First-principles data

- Ta-site Y in amorphous Ta$_{40}$W$_{35}$Si$_{25}$, mean value over the sites sampled: r²SCAN (remark: a learned potential made the glass) electrons lost by Y according to Bader charge analysis 1.36 e, Y Bader volume 13.0 Å^3, magnetic moment of Y 0 μB, d$_{NN}$ of Y 2.66 angstrom
- orthorhombic Hf0.5Zr0.5O2 between TiN(111) electrodes with 5.6 more O per nm², added Y atom (bonded to 7 O at 2.16 to 2.69 Å; 2.9 Å into the orthorhombic Hf0.5Zr0.5O2 from the electrode's outer plane that the polarization points towards) at Y on Hf's site (2.9 Å into the orthorhombic Hf0.5Zr0.5O2 from the electrode's outer plane that the polarization points towards) in a stack: r²SCAN (remark: one small model of the interface; the oxide has a head-to-head domain wall) yttrium net charge from Bader partitioning of the ground-state density 2.16 e, electron gain Δn at the core-hole site (bands within ~1 eV of E$_{F}$) 0.42
- RuTi (space group Pm-3m), Y migration by the vacancy mechanism, starting from Y on Ru's site and a vacancy of Ru, whose lowest pair has Y moved to Ti's site: r²SCAN (remark: a structure wasn't relaxed in its final electronic state) QTAIM (Bader) net atomic charge of Y at the saddle point 1.36 e, local magnetic moment on Y in the transition state 0.09 μB, relaxation volume at the saddle point 15.8 Å^3, closest Y-Ru contact in the saddle-point configuration 2.52 angstrom, closest Y-Ti contact in the saddle-point configuration 2.81 angstrom
- cubic NiAl (space group Pm$\bar{3}$m), Y$_{Al}$: r²SCAN QTAIM atomic charge q(Y) 1.43 e, local magnetic moment on Y 0 μB, defect relaxation volume 14.9 Å^3, minimum Y-Ni distance 2.62 angstrom, minimum Y-Al distance 2.94 angstrom